Simulation summary

Crystal & Space group & Case & Functional & Remark & Work function [eV] & measured \\
\hline
Pt (platinum) & Fm-3m & (3 -1 1) surface, vicinal to (100), no surface reconstruction & RPBE on rescaled PBEsol geometries & not checked against measurements & 5.39 & - \\
Ir (iridium) & Fm-3m & (1 1 0) slab, unreconstructed surface & PBEsol & not checked against measurements & 5.04 & Ir (phase not stated): work function 5.42 eV ((110) face, recommended literature value) \\
Co (cobalt) & P6$_3$/mmc & (6-1-50) slab, miscut from (10-10), no reconstruction, short first interlayer spacing on the terrace, second-lowest-energy step-edge termination (PBEsol), minimum coordination number 5 at Co & RPBE on rescaled PBEsol geometries & not checked against measurements & 4.29 & Co (phase not stated): work function 5 eV (clean surface in vacuum) \\
W (tungsten) & Im-3m & (1 0 0) slab, unreconstructed surface & PBEsol & not checked against measurements & 4.22 & work function 4.5 eV ((100) face) \\